Calculated properties

When the (110) facet of MoW2 [#67] (3.8 Å slab) is calculated with PBE (remark: doubtful: it includes the strain energy of another functional's geometry), the specific surface energy is 3.23 J m-2. We ran HSE06 on the (10-10) facet of Si-XII (6.1 Å film with H-terminated surfaces) and found that its CBM depth below vacuum is 3.28 eV. When In substituting for Si (10-fold site) in PdCuSi2Ge2 [R3m] (1 in 8) is calculated with r²SCAN, the density of states within about 0.4 eV of the Fermi energy is 0.305 states/eV per atom. When the (11-20) surface of Y2Sc2Si3 [P-6m2] (7.1 Å film) is calculated with PBEsol, the specific surface energy is 1.16 J m-2. When neutral interstitial vanadium in ordered ZrVGe0.5Si0.5 [#99] (24 atoms/cell) is calculated with r²SCAN+rVV10, the density of states within about 0.4 eV of the Fermi energy is 0.514 states/eV per atom. We ran PBEsol on TiRuRhAl [P4mm] and found that its calculated band gap is 0.00 eV. We ran PBE on C5Sn3 [#215] and found that its calculated band gap is 0.00 eV. When a neutral Ti-on-Hf antisite defect (Ti_Hf) in HfOSTi [#156] (36 atoms/cell) is calculated with PBEsol, the average outward displacement of the defect's nearest neighbors is -0.021 Å and the maximum host-atom displacement Δr_max is 0.048 Å. We ran vdW-DF-cx on Ti3Nb2N5 [C2/m] and found that its density of states within about 0.4 eV of the Fermi energy is 0.417 states/eV per atom. We ran r²SCAN on a neutral vacancy on the Ge sublattice (V_Ge) (next to 2 Ge and 2 Si) in Ge2Si [#12] (36-atom supercell under +0.5% (001) biaxial strain ({311} of the parent cubic lattice)) and found that its calculated electronic gap between occupied and empty levels is 0.000 eV. When a neutral vacancy on the Zr sublattice (V_Zr) in ordered Hf0.5Zr0.5O2 [#115] (+2.4% biaxial (001) strain, 24-atom supercell, elemental reference states) is calculated with MACE-MPA-0 (machine-learned potential), the formation energy E_f is 15.27 eV. We ran r²SCAN+D3(BJ) on the (11-20) facet of CuSe2Zn [#160] (7.9 Å slab) (remark: doubtful: it includes the strain energy of another functional's geometry) and found that its specific surface energy is 0.61 J m-2. When the (0001) surface of beta-Sn3N4 [P63/m] (6.9 Å film) is calculated with r²SCAN (remark: doubtful: it includes the strain energy of another functional's geometry), the specific surface energy is 1.77 J m-2. When Cd replacing Cu (Cd_Cu) in CuSe2 [#58] (substitution level 1/8) is calculated with PBEsol, the density of states within about 0.4 eV of the Fermi energy is 0.426 states/eV per atom. When Al replacing Si (Al_Si) (site 5 of 5) in CSi7 [#38] (substitution level 1/28) is calculated with LDA, the density of states within about 0.4 eV of the Fermi energy is 0.135 states/eV per atom. When ordered LaCl1.5Br1.5 [#6] is calculated with PBEsol, the static relative permittivity is 9.5.